DFT results

GGA-PBEsol predicts that wurtzite GaN with Gd on 16.7% of the cation sites ((0001) film at +2% biaxial strain, one quasi-random Ga40Gd8N48 cell, single domain) (remark: not checked against measurements) has a piezoelectric stress coefficient e33 of 1.61 C/m², a piezoelectric stress coefficient e31 of -0.41 C/m², a piezoelectric stress coefficient e15 of -0.21 C/m² and a clamped-film piezoelectric coefficient e31,f of -1.06 C/m².
scalar-relativistic r2SCAN predicts that the isolated neutral Rb–Bi diatomic system (screened-to-unscreened ratio of the internuclear potential, for the lowest state found) (remark: not checked against measurements) has a screening function φ(0.35 Å) of 0.0826, a screening function φ(0.4 Å) of 0.0652, a screening function φ(0.45 Å) of 0.0516, a screening function φ(0.5 Å) of 0.0410, a screening function φ(0.6 Å) of 0.0271 and a screening function φ(0.7 Å) of 0.0187.
r2SCAN molecular dynamics predicts that the recoil ejection of SiH from the surface of bare p(2×2) buckled-dimer (100) surface of silicon modified by adding 5.1 hydrogen atoms per square nanometer (COM kick to SiH along the outward normal, E_recoil = 9.696 eV, 3 Si-Si bonds to slab, group's Si at depth 1.39 Å from topmost atom, A_cell = 1.18 nm², T = 0 K, one run) has a change in SiH height from 0 to 75.12 fs of 3.51 Å, a change in SiH height from 0 to 93.74 fs of 4.01 Å and a change in SiH height from 0 to 115.68 fs of 4.52 Å.
scalar-relativistic r2SCAN gives the isolated neutral Se–Tl diatomic system (lowest-lying state found, central collision (b = 0), energy in the centre-of-mass frame) (remark: not checked against measurements) a minimum approach distance at an energy of 300 eV of 0.947 Å, a minimum approach distance at an energy of 1000 eV of 0.702 Å and a minimum approach distance at an energy of 3000 eV of 0.514 Å.
a collision-limit estimate on PBE0-D3(BJ) predicts that the gas-phase reaction PtCl2(tmeda) → PtCl2 + tmeda (tmeda: tetramethylethylenediamine) (remark: not checked against measurements; spin-orbit coupling is treated only roughly) has a log10 of the upper limit to the high-pressure-limit rate constant (s⁻¹) at 200 °C of -12.9, a log10 of the upper limit to the high-pressure-limit rate constant (s⁻¹) at 300 °C of -7.3 and a log10 of the upper limit to the high-pressure-limit rate constant (s⁻¹) at 400 °C of -3.3.
TASK on r2SCAN+rVV10 geometries gives a shorted capacitor of polar (Pca21) Hf0.5Zr0.5O2 (001) between Mo(110) electrodes (8 cation planes thick, ordered alloy, bcc Mo strained to fit the film, abrupt single-domain model, polarization counted from cubic fluorite, with 1 O removed for each outermost cation at its top interface) (remark: not checked against measurements) a shift in the average of the top and bottom electron barriers on switching the polarization from down to up of -0.64 eV.
transition-state theory on optB88-vdW//r2SCAN+rVV10 predicts that Mo(CO)6 adsorbed on a full inhibitor layer of hexanethiol (bound by HexSH → C6H13S* + ½ H2; 6.1 per nm²) on clean W(110) surface (A = 1.48 nm², P = 10 Pa) (remark: not checked against measurements; with estimated vibrations) has a log10(θ) at adsorption-desorption equilibrium for the intact molecule, 250 °C, reactions ignored of -10.1.
r2SCAN+rVV10 predicts that one aluminum atom on an unsupported 1H-WSe2 monolayer with two neighbouring selenium vacancies on the upper side (adsorption minimum, atom coming from beneath the sheet) (remark: this method missed its lab check) has a vertical displacement from the sheet midplane, upward positive of -3.48 Å.
GGA-PBEsol gives Ag on the Sc site at the Σ5 (210)[001] symmetric tilt grain boundary of L1_2 Al3Sc (GB solute coverage = 0.89 atoms nm⁻²) (remark: not checked against measurements) an E_seg at the most stable site vs. the same site type in bulk Al3Sc (negative if bound) of -0.97 eV.
HSE06 on r2SCAN geometries gives an In atom (bonded to 5 O; to 6 O without the defect; 3.40 Å from the defect) at interstitial H (charge -1; as a hydroxyl; nearest metals In at 2.6 Å, In at 2.6 Å, In at 2.6 Å, In at 2.7 Å and In at 3.4 Å) in amorphous InGaZnO_x (In/Ga/Zn molar ratio 10/1/1) (remark: such values missed their lab check, which had only other elements; a learned potential made the glass; it may ionize in a larger cell; metals trap two of the electrons, and in HSE06 such forms are almost never as stable as charge +1) a C_Q (e²qQ/h) of ¹¹⁵In of -151 MHz.
HSE06 on r2SCAN geometries gives a Ga atom (bonded to 4 O; 3.91 Å from the defect) at interstitial H (charge -1; as a hydroxyl; nearest metals In at 2.4 Å, In at 2.4 Å, In at 2.5 Å, In at 2.9 Å and Ga at 3.0 Å) in amorphous InGaZnO_x (In/Ga/Zn molar ratio 4/1/1) (remark: such values missed their lab check; a learned potential made the glass; metals trap two of the electrons, and in HSE06 such forms are almost never as stable as charge +1; includes a lasting rearrangement of the glass) a gallium-71 quadrupolar coupling C_Q of 18.1 MHz.
RPBE gives a single Ru adatom on Co(0001) with Pd in a quarter of its top layer (remark: the same calculation in r2SCAN+rVV10 missed its lab check on metal adatoms; the added element's arrangement is assumed) a ΔE_ads from the free atom (negative = exothermic) of -4.327 eV.
rev-vdW-DF2 predicts that a 3-layer stack of WSi2N4 in AbBcBbA BcCaCcB CbBaBbC stacking (sites lettered from the bottom, anions in capitals) (remark: not checked against measurements) has an out-of-plane distance between the interfacial atomic planes of layers 1 and 2 from the bottom of 2.997 Å and an out-of-plane distance between the interfacial atomic planes of layers 2 and 3 from the bottom of 2.892 Å.
HISS gives interstitial H near the interface of nitrided SiO2 on 4H-SiC(11-20) (distance to interface 2 = 1.5 Å, in a-SiO2, CN(N) = 1 at q = +1, CN(Si) = 1 at q = -1) (remark: one site in one model; a metastable level in HSE06; the defect moves or rebonds away from this site; the same calculation in HSE06 missed its lab check) a 0/-1 trap level above the valence band edge of 4H-SiC of 1.84 eV.
LAK + Boltzmann transport with a constant relaxation time gives B2C2La (P4/mbm) (r²SCAN geometry) (remark: the same calculation in r2SCAN missed its lab check on Hall coefficients for a constant mean free path) an ordinary Hall coefficient for B ∥ a and ωcτ ≪ 1 at 295 K (RH < 0 for electrons) of -2.65 ×10⁻¹⁰ m³/C, a low-field ordinary Hall coefficient RH at 295 K for B ∥ c of -3.39 ×10⁻¹⁰ m³/C and a directionally averaged low-field Hall coefficient R0 at T = 295 K of -2.89 ×10⁻¹⁰ m³/C.
r2SCAN-D4//ωB97X-D3(BJ) gives the gas-phase dissociative electron attachment e⁻ + Sb(NMe2) → Sb⁻ + NMe2 (remark: not checked against measurements; a ground state's spin is unsure) a 0 K thermochemical threshold energy of 0.70 eV.
HSE06 ΔSCF on r2SCAN+rVV10 geometries predicts that an N atom (in C12H30HfN3; bonded to 2 C and Hf; one of 3 alike) of the adsorbed product of the step O-H* + Hf(NEt2)4 → O-Hf(NEt2)3* + HNEt2 on hydroxylated α-cristobalite SiO2(101) (single silanols, 4.9 OH/nm²) (adsorbed at an areal density of 0.61/nm²) (remark: its lab check passed, but had no case like this; the product may have lower forms) has a N 1s BE (vs. E_vac of the adsorbate-free surface, one-point calibration to experiment) of 402.80 eV.
r²SCAN gives Cu-site Mg (Mg(Cu)) in cuprite (Cu2O) (charge +1, atom: O with 3 Cu at 1.85 to 1.87 Å and 1 Mg at 1.94 Å, 1.6 Å from the defect) a ground-state q_Bader(O) of -1.22 e and a Bader charge difference Δq of O (defective minus pristine crystal) of -0.12 e.
PBE0-D3(BJ)/SMD//B3LYP-D4 gives the aqueous cleavage of the Si-N bond of SiH-NH at a corner of the cage Si4(NH)6, whose other corners bear H (a cluster model of silicon nitride) by water (associative reaction in pure water with 3 more waters included explicitly) (remark: this method missed its lab check; the change with temperature is unreliable; ωB97M-V's Si-N barriers are far below those from measured etch rates) a log₁₀(k_TST/s⁻¹) per bond (pure H₂O, 80 °C) of 0.3 and a log₁₀(k_TST/s⁻¹) per bond (pure H₂O, 160 °C) of 1.1.
rev-vdW-DF2 predicts that CH3CH2OH* → CH3CH2O* + H* on Rh(111) has a TS O···H distance (bond cleavage) of 1.54 Å, an imaginary frequency of the transition state (magnitude, rigid slab) of 731 1/cm, a Bader charge on the adsorbate in the transition state (net) of -0.24 e and a ZPE(TS) − ZPE(reactant state) of -0.24 eV.
PBEsol + Landauer transport predicts that the asymmetric 48.6° grain boundary (2 -5 0)/(-14 -1 8) (Σ87) in fcc Cu (remark: the same calculation in r2SCAN missed its lab check) has a RA of 0.211 fΩ m², a ⟨R⟩ for electrons impinging from the (2 -5 0) grain of 19.2 %, a ⟨R⟩ for electrons impinging from the (-14 -1 8) grain of 19.9 % and an area-normalised Landauer conductance, G/A of 0.9288 ×10¹⁵ S/m².
r²SCAN predicts that an O atom (neighbours Ga at 1.94 Å (which has 6 O), Ga at 1.96 Å (5 O), Ga at 1.97 Å (5 O), Zn at 2.25 Å (4 O); 3.95 Å from the defect) at interstitial H (charge -1; as H on metal; nearest metals Ga at 1.7 Å, Zn at 1.7 Å, Ga at 3.0 Å, In at 3.3 Å and Ga at 3.4 Å) in amorphous form of InGaZnO4 (remark: not checked against measurements; a learned potential made the glass; the structure isn't a minimum in HSE06; usually not the lowest form at this charge; without the cell's charged background, about 0.2 eV higher per unit of positive charge; with the core hole its sign may differ) has an initial-state O 1s binding energy relative to the average for oxygen in the defect-free film of -0.17 eV and an initial-state contribution to the O 1s binding energy shift, referenced to the same atom with no defect present of -0.67 eV.
rev-vdW-DF2 gives SiH4/Ir(111) with 3.1 acac nm⁻² preadsorbed (1.61 nm² cell, acac: acetylacetonate) (remark: a pose with a barely broken bond is lower; an adsorbed state may be short-lived; it may split as it lands; the layer has a lower arrangement that the search missed; the search may have missed a lower arrangement of the layer) a Si–H bond length in the adsorbate of 1.49 Å.
CCSD(T)//PBE0-D3(BJ) gives the gas-phase reaction ZnH(NiPr2) → Zn + HNiPr2 (remark: not checked against measurements) an enthalpy of activation at 298 K (one step) of 245.6 kJ mol⁻¹.
r2SCAN+rVV10 gives rutile TiO2 with 1 Ca for Ti and 2 F for O in 16 formula units (lowest arrangement found, stress-free, space group P1, the ideal rutile cell's axes a ≤ b) (remark: this method missed its lab check; the rutile cell can't hold a distortion that may lower it; the cell is polar, so this may be a frozen ferroelectric's response; undoped rutile TiO2 comes out much too soft) a soft TO mode frequency for E ∥ a of 47 1/cm, a b-axis soft-mode frequency of 47 1/cm, a frequency of the soft mode polarized along c of 66 1/cm, a soft-mode fraction of the ionic dielectric constant along a of 0.46, a fraction of the b-axis ionic permittivity due to the soft mode of 0.50 and a soft-mode fraction of the ionic dielectric constant along c of 0.18.
LAK on r2SCAN geometries predicts that an O atom (bonded to 2 Ga and 1 Zn at 1.84 to 2.15 Å) in amorphous In-Ga-Zn oxide (In:Ga:Zn = 1:1:2) (defect-free, quenched sample 3) (remark: such values missed their lab check; a learned potential made the glass) has an electric quadrupole coupling constant C_Q of the O-17 nucleus of 4.53 MHz.
RPBE-D3//r2SCAN+rVV10 gives SiCl4 adsorbate on hydroxylated monoclinic HfO2(-111) with surface densities of 2.3 nm⁻² terminal OH, 2.3 nm⁻² bridging OH and 2.3 nm⁻² H2O (coverage 0.76 per nm², reacted: split into SiCl3 (on Hf and O) and Cl (unbound), 1 Si-Cl bond opened) (remark: not checked against measurements; other products may be lower) a reactive chemisorption energy, gas-phase reference (negative = exothermic) of -1.79 eV.
RPBE//rev-vdW-DF2 gives AlH3(N(CH3)3) adsorbed on Al/Ni-terminated NiAl(110) precovered with 2.4 acac per nm² (1.64 nm² cell, acac: acetylacetonate) (remark: the same calculation in rev-vdW-DF2 missed its lab check on clean surfaces; the clean surface's cell may differ in width) an adsorption energy difference from the bare surface (positive if weaker) of 1.15 eV.
r2SCAN with semicore states predicts that an O atom (bonded to 1 In and 2 Ga at 1.81 to 2.16 Å) in amorphous InGaZnO_x (In/Ga/Zn molar ratio 2/3/1) (pristine, quenched model 2) (remark: such values missed their lab check; a learned potential made the glass) has an electric quadrupole coupling constant C_Q of the O-17 nucleus of 4.20 MHz.
HSE06 + Boltzmann transport with a constant relaxation time predicts that HfTe3 (P21/m) (r2SCAN structure, axes b < a < c) (remark: the same calculation in r2SCAN missed its lab check on Hall coefficients for a constant mean free path; without dispersion, so weakly bound layers or chains may lie too far apart; so anisotropic that a polycrystal's value can lie far from the mean; numerically unsure, as it hardly conducts in one direction) has a directionally averaged low-field Hall coefficient R0 at T = 295 K of -15.6 ×10⁻¹⁰ m³/C.
r2SCAN-D4/SMD//B3LYP-D4 gives the aqueous cleavage of the Si-O bond of Si(OH)2-O in the ring Si(OH)2O(Si(OH)2O)2 (a cluster model of strained SiO2) by HF2⁻ (3 additional explicit water molecules, 1 M etchant, associative mechanism) (remark: this method missed its lab check) a free energy of the pre-reaction complex with respect to the isolated reactants at 25 °C of -28.8 kJ mol⁻¹, a ΔG_TS1 relative to the sum of the isolated reactants (Si–F bond making, T = 25 °C) of 19.2 kJ mol⁻¹, a G(adduct intermediate) − G(separated reactants) at 25 °C of 6.9 kJ mol⁻¹, a Gibbs free energy of TS2 (Si–O bond cleavage with H transfer) relative to the separated reactants at 25 °C of 14.7 kJ mol⁻¹ and a G(product complex) − G(separated reactants) at 25 °C of -23.8 kJ mol⁻¹.
harmonic transition-state theory on optB88-vdW//rev-vdW-DF2 gives MoF6* → MoF5* + F* on Mo(110) (remark: the same calculation in rev-vdW-DF2 missed its lab check on barriers; the saddle is mainly another motion than the bond's breaking) a lg(k_rev/s⁻¹) at 300 °C, site-normalised, unit coverages of -7.3 and a log₁₀ of the surface reaction probability per collision from the gas phase at 300 °C of 0.0.